Calculated properties

indium zinc oxide (amorphous, 1 In per 2 Zn), O atom (bonded to 1 In and 3 Zn; 3.64 Å from the defect) at an O vacancy (charge 0; the missing O was bonded to 4 Zn; nearest metals Zn at 1.4 Å, Zn at 1.6 Å, Zn at 1.7 Å, Zn at 2.3 Å and Zn at 3.1 Å) | LAK on r2SCAN geometries (remark: such values missed their lab check; a learned potential made the glass) | quadrupole coupling C_Q of ¹⁷O -1.45 MHz
the first transition state in the aqueous cleavage of the Si-B bond of SiH2(OH)-BH3⁻ (a cluster model of boron-doped silicon) by water (helped by NH3), 3 further explicit waters, etchant at 1 mol/L, direct path with no adduct; at this point: 2 H transfers | ωB97M-V/SMD//B3LYP-D4 | Si-B Wiberg bond order (bond to the leaving group) 0.95 | intrinsic atomic orbital charge on the central Si 0.97 e | intrinsic atomic orbital charge on the leaving B -0.61 e
reaction Ru(dmbd)(CO)* → Ru(CO)* + dmbd* on Al/Ru-terminated RuAl(110), dmbd: 2,3-dimethylbutadiene | r2SCAN+rVV10//rev-vdW-DF2 (remark: this method puts whole depositions too far uphill; the slab's lower magnetic state isn't used) | reaction energy (each species adsorbed separately) 0.65 eV
bare Mo(110), band of the C-C stretch of CH3 bonded to C (one mode per cell) at the reacting site before the step Et* → CH2=CH2* + H* (earlier: Et is adsorbed alone), 1.1 nm² cell | rev-vdW-DF2 (remark: such values missed their lab check in r2SCAN+rVV10) | harmonic wavenumber 949 cm-1
pristine AlN (10$\bar{1}$0) facet, Cl atom (in Cl2HSi; bonded to Si, and to Al of the surface) of reacted SiHCl3 (split into Cl2HSi (on Al and N) and Cl (on Al)), adsorption density 1.08 nm⁻² | PBEsol ΔSCF on r2SCAN+rVV10 geometries (remark: not checked against measurements; other products may be lower) | core-level Cl 2p3/2 binding-energy shift (relative to Cl bonded to Si in gaseous SiHCl3) -1.37 eV
gallium zinc oxide (amorphous, 2 Ga per 1 Zn), O atom (neighbours Ga at 1.87 Å (which has 4 O), Ga at 1.90 Å (4 O), Ga at 1.91 Å (4 O); 2.51 Å from the defect) at an O vacancy (charge 0; the missing O was bonded to 2 Ga and 1 Zn; nearest metals Ga at 1.6 Å, Zn at 1.8 Å, Ga at 2.3 Å, Ga at 2.5 Å and Zn at 3.4 Å) | DFT-r2SCAN (remark: not checked against measurements; a learned potential made the glass; with the core hole its sign may differ) | initial-state O 1s binding-energy shift (relative to its element's mean in the defect-free film) 0.94 eV | initial-state O 1s binding-energy shift (relative to the same atom without the defect) 0.90 eV
bare rutile SnO$_2$(110), ordered monolayer of the amine C10H6F17N (R-NH2 → RNH2*, R = 1H,1H,2H,2H-perfluorodecyl), coverage 3.11 molecules nm⁻², 2 per surface cell | r2SCAN+rVV10 on rev-vdW-DF2 geometries (remark: not checked against measurements; sensitive to the slab's thickness) | reaction energy per molecule (from the uncoated surface and the gas, negative if favourable) -2.75 eV
amorphous In-Ga oxide (In:Ga = 1:1), Ga atom (bonded to 4 O; 2.67 Å from the defect) at an O vacancy with one H 2.6 Å away (charge -1; as H on metal; the missing O was bonded to 2 In and 1 Ga; the metals nearest to the vacant site are Ga at 1.6 Å, In at 1.9 Å, In at 2.0 Å, Ga at 3.6 Å and In at 3.7 Å) | HSE06 on r2SCAN geometries (remark: such values missed their lab check; a learned potential made the glass; metals trap two of the electrons, and in HSE06 such forms are almost never as stable as charge +1) | quadrupole coupling C_Q of ⁷¹Ga -23.0 MHz
near-interface O vacancy holding 2 H atoms at Al$_2$O$_3$ on (0001)-oriented 4H-SiC, d = 0.8 Å into a-Al$_2$O$_3$ from interface 1, 4H-SiC(0001) Si face / a-Al$_2$O$_3$ | DFT-HSE06 (remark: one site in one model; includes a wider rearrangement of the stack; involves a charge that breaks a bond of the interface's own; not checked against measurements) | binding energy (positive if bound) relative to 2 separate atoms of interstitial H 4.6 Å into the amorphous Al2O3 (Fermi level at mid-gap of 4H-SiC) -1.67 eV | binding energy (positive if bound) relative to 2 separate atoms of interstitial H 4.6 Å into the amorphous Al2O3 (Fermi level at the CBM of 4H-SiC) -5.37 eV
α-quartz silica, Hf–Na complex (Hf$_{\mathrm{Si}}$–Na$_{\mathrm{i}}$), charge 0, spin 1/2, about C1 symmetry, nucleus: Hf with 4 O at 1.95 to 2.03 Å, part of the defect and with the most spin | r2SCAN on HSE06 geometries (remark: hardly checked against measurements for such a metal; this charge is never the stable one; the orbital term is left out, and may be large; the isotropic part lacks core polarization) | isotropic ¹⁷⁷Hf hyperfine coupling a 664 MHz | axial ¹⁷⁷Hf hyperfine coupling b (A∥ = a + 2b) 4.47 MHz
Pd(111) (clean surface), surface Pd atom (bonded to 9 Pd, and to Cl of the adsorbate; level with the adsorbate-free surface's top heavy atom; one of 6 alike) beside reacted Si2Cl6 (split into Cl3Si (on Pd), 2 × Cl (on Pd) and ClSi (on Pd)), adsorption density 0.95 nm⁻² | r2SCAN on r2SCAN+rVV10 geometries (remark: other products may be lower) | Bader charge of Pd (ground state) 0.08 e | Bader charge of Pd (with the core hole, counting its charge) 0.25 e | range of the initial-state Pd 3d5/2 shifts over the like atoms (highest less lowest) 0.22 eV
hydroxylated anatase TiO$_2$(001), OH_t density = 4.7 nm⁻² (t = terminal), reaction O-H* + O-Ti(OtBu)3* → (O)2Ti(OtBu)2* + tBuOH (later ligand exchange; following O-H* + Ti(OtBu)4 → O-Ti(OtBu)3* + tBuOH; the grafted Ti is bonded to one O and one OH of the surface), 1.28 nm² surface cell | RPBE//r2SCAN+rVV10 (remark: r2SCAN+rVV10 missed its lab check on barriers; the path ends above the lowest product, and the step's own rise may be far lower) | overall barrier (largest rise from any state to a later one, desorption included) 0.25 eV
indium zinc oxide (amorphous, 1 In per 5 Zn), O atom (bonded to 1 In and 3 Zn; 3.47 Å from the defect) at an O vacancy (charge +2; the missing O was bonded to 3 In and 1 Zn; nearest metals In at 2.3 Å, In at 2.4 Å, In at 2.7 Å, Zn at 2.8 Å and Zn at 3.2 Å) | DFT-r2SCAN (remark: such values missed their lab check; a learned potential made the glass) | quadrupole coupling C_Q of ¹⁷O -2.73 MHz | field-gradient asymmetry η 0.41
bixbyite indium oxide, Bi at the In position, 1 × 10²⁰ cm⁻³ defects in the +2 charge state on C2 indium sites, excluding phonon scattering by free carriers | r2SCAN + T-matrix and Boltzmann transport (remark: this method missed its lab check on dopants that give free carriers) | mean phonon-defect scattering rate from the mass change alone (0.5 THz) 0.011 ns⁻¹ | mean phonon-defect scattering rate from the mass change alone (1 THz) 0.20 ns⁻¹ | mean phonon-defect scattering rate from the mass change alone (1.5 THz) 1.3 ns⁻¹ | mean phonon-defect scattering rate from the mass change alone (2 THz) 6.5 ns⁻¹ | mean phonon-defect scattering rate from the mass change alone (3 THz) 35 ns⁻¹ | mean phonon-defect scattering rate from the mass change alone (4 THz) 32 ns⁻¹
gallium zinc oxide (amorphous, 5 Ga per 1 Zn), O atom (bonded to 3 Ga; 3.15 Å from the defect) at interstitial H (charge +1; as a hydroxyl; nearest metals Ga at 2.4 Å, Ga at 2.4 Å, Ga at 2.8 Å, Ga at 3.0 Å and Ga at 3.1 Å) | HSE06 on r2SCAN geometries (remark: such values missed their lab check; a learned potential made the glass) | quadrupole coupling C_Q of ¹⁷O 4.96 MHz
the gas-phase protolysis Ru(CH3)Cp(CO)2 + CH3CH2OH → Ru(CH3CH2O)Cp(CO)2 + CH4 | transition-state theory with Eckart tunneling on ωB97M-V//ωB97X-D3(BJ) (remark: this method missed its lab check on rates; another path may be far faster) | log10 of the reaction probability per collision (100 °C, high-pressure limit) -34.3 | log10 of the reaction probability per collision (200 °C, high-pressure limit) -28.3 | log10 of the reaction probability per collision (300 °C, high-pressure limit) -24.3 | log10 of the reaction probability per collision (400 °C, high-pressure limit) -21.5
P_Si defect near the polar-face SiO$_2$/4H-SiC interface, 2.3 Å into the amorphous SiO2 from interface 2, the C face, (000-1), of 4H-SiC against SiO2, at a site bonded to 1 C + 3 O | DFT-r2SCAN (remark: one site in one model; its depth differs with its charge; the same calculation in HSE06 missed its lab check) | effective correlation energy U (charge 0) -1.67 eV
adsorbate-free NiAl(110), ordered monolayer of the sulfonic acid C18H38O3S (R-SO3H → RSO3* + ½ H2, R = octadecyl), coverage 4.33 molecules nm⁻², 1 per surface cell | optB88-vdW on rev-vdW-DF2 geometries (remark: not checked against measurements) | reaction energy per molecule (from the uncoated surface and the gas, negative if favourable) -4.08 eV
Fe on C(111) diamond fully capped with H (one per top C atom), single-adatom limit | transition-state theory on r2SCAN+rVV10 (remark: this method missed its lab check on barriers; the search for paths was incomplete; the prefactor is assumed, and may be tenfold off; only a scale, as the barrier is under 3 kT) | rate per path of hopping in the easiest direction (25 °C) 4.9e+12 s⁻¹ | rate per path of hopping in the easiest direction (100 °C) 6.5e+12 s⁻¹ | rate per path of hopping in the easiest direction (250 °C) 9.5e+12 s⁻¹ | rate per path of hopping in the easiest direction (400 °C) 1.3e+13 s⁻¹
the reaction (CH3)2NNH2* → N(CH3)2* + NH2* on Rh(111) precovered with 1.9 (EtCp) per nm², 1.57 nm² cell | rev-vdW-DF2 (remark: this method missed its lab check on clean surfaces' barriers; the clean surface's cell may differ in width) | energy of the transition state less that on the clean surface, both relative to the gas 0.44 eV
pristine MgO (100) facet, Al atom (bonded to O and 2 C, and to O of the surface) of intact adsorbed AlMe2(OiPr), adsorption density 0.71 nm⁻² | HSE06 ΔSCF on r2SCAN+rVV10 geometries (remark: its lab check passed, but had no case like this; its calibration, in a metal, may not carry over) | core-level Al 2p3/2 binding energy (from the vacuum level of the adsorbate-free surface, calibrated to one measured line) 77.16 eV
gallium nitride (GaN), F–Mn complex (F$_{\mathrm{N}}$–Mn$_{\mathrm{Ga}}$), charge-state-specific ground-state geometry | DFT-HSE06 (remark: not checked against measurements) | transition level above the valence band top at a hydrostatic volume change of -1.5% (+2/+1) 0.741 eV | transition level above the valence band top at a hydrostatic volume change of +1.5% (+2/+1) 0.694 eV | transition level above the valence band top at -2% biaxial strain in the (001) plane (+2/+1) 0.553 eV | transition level above the valence band top at +2% biaxial strain in the (001) plane (+2/+1) 0.723 eV | transition level above the valence band top at -1% strain under uniaxial stress along [100] in the most favourable orientation (+2/+1) 0.661 eV | transition level above the valence band top at +1% strain under uniaxial stress along [100] in the most favourable orientation (+2/+1) 0.720 eV
Mo(CO)6(ads) on Si-terminated t-MoSi2(112) (I precoverage = 4.8 nm⁻²), surface cell area 1.65 nm² | optB88-vdW//rev-vdW-DF2 (remark: the same calculation in rev-vdW-DF2 missed its lab check on clean surfaces; an adsorbed state may be short-lived; it binds differently on the clean surface) | change in adsorption energy from the clean surface (positive if weaker) 0.13 eV
gas-phase abstraction Ru(C2H5)Cp(CO)2 + Cl → Ru(CH3CH)Cp(CO)2 + HCl | ωB97M-V on a saddle from the learned potential OrbMol-v2 (remark: not checked against measurements; DFT didn't confirm this saddle) | transition-state electronic energy relative to the separated reactants (doublet path) -55.5 kJ/mol
potassium tantalate (KTaO$_3$) in Pm$\bar{3}$m, (100)-oriented surface, cubic perovskite structure, 16.0 Å slab, relaxed in the 1×1 cell, cut between atomic planes 2.00 Å apart, with K and O outermost on one side and Ta and O on the other, on the side cut with Ta and O outermost, for the Ta atom 0.26 Å below the outermost atom | DFT-r2SCAN (remark: may depend on the slab's thickness) | outward displacement from the bulk site -0.05 Å | lateral displacement from the bulk site 0.00 Å | Bader charge 2.87 e | shortest Ta-O distance 1.817 Å
silicon (Si), Sb–C complex (Sb$_{\mathrm{Si}}$–C$_{\mathrm{i}}$), overall spin moment 0 μB when the defect charge is +1, 1 μB when it is 0 | DFT-HSE06 | transition level above valence band (+1/0) 0.67 eV | transition level below conduction band (+1/0) 0.48 eV
ZnTe in F-43m, Fe on Zn's site, net spin 4 μB at charge 0 and 3 μB at charge -1 | DFT-HSE06 | transition level above valence band (0/-1) 1.82 eV | transition level below conduction band (0/-1) 0.42 eV
reaction Hf(cyclo[CCHCHCHCH])(Cp)* → Hf(cyclo[CCHCHCHCH])* + (Cp)* on Hf/N-terminated HfN(100) | harmonic transition-state theory on r2SCAN+rVV10//rev-vdW-DF2 (remark: the same calculation in rev-vdW-DF2 missed its lab check on barriers; a lower minimum than the products' lies just after the saddle; DFT didn't follow the whole path) | log10 of the backward rate constant in s⁻¹ (300 °C, per site at unit coverages) 7.7
Hf$_{0.25}$Zr$_{0.75}$O$_2$ in the tetragonal P42/nmc structure with Ga replacing 12.5% of the cations, charge-balanced by vacancies on 3.12% of the O sites, 0 GPa, Zr$_{21}$Hf$_7$Ga$_4$O$_{62}$ quasirandom supercell, single configuration | DFT-HSE06 (remark: the same calculation in r2SCAN+rVV10 missed its lab check; the tetragonal cell is distorted, and is tetragonal only on average) | mean static permittivity (at fixed strain) 26.3 | lowest principal static permittivity (at fixed strain) 22.3 | middle principal static permittivity (at fixed strain) 27.3 | highest principal static permittivity (at fixed strain) 29.4
Mo-site-doped 2H-MoSe$_2$ (P63/mmc) with an atomic ratio Ru/(Mo + Ru) of 4.17% (6.7×10²⁰ cm⁻³), bulk layered crystal, periodic neutral dopants, undoped r2SCAN+rVV10 lattice, site symmetry mm2, no SOC | TASK on r2SCAN+rVV10 geometries (remark: not checked against measurements; another form is close in energy, and other methods may prefer it; other states lie between the host-like edges) | theoretical change in the band gap on doping (between the host-like band edges) 0.056 eV
gas-phase ligand exchange Ti(CH3)2Cp2 + Si2H6 → TiH(CH3)Cp2 + CH3SiH2SiH3 | ωB97M-V//ωB97X-D3(BJ) (remark: not checked against measurements) | reaction enthalpy at 298 K -31.1 kJ/mol | Gibbs energy of reaction at 100 °C and 1 bar -43.5 kJ/mol | Gibbs energy of reaction at 200 °C and 1 bar -46.5 kJ/mol | Gibbs energy of reaction at 300 °C and 1 bar -49.3 kJ/mol | Gibbs energy of reaction at 400 °C and 1 bar -52.2 kJ/mol
the gas-phase dissociation Co(NH2)(iPr-amd) → Co(NH2) + iPr-amd, iPr-amd: N,N'-diisopropylacetamidinato | B2GP-PLYP-D3(BJ)//ωB97X-D3(BJ) (remark: not checked against measurements) | bond dissociation energy at 0 K 4.38 eV